Computed values

GeSn(10-10) surface in P-3m1, 11.3 Å thick hydrogen-passivated film / optB86b-vdW (remark: doubtful) / average DOS within approximately ±0.2 eV of the Fermi level 0.048 states/eV per atom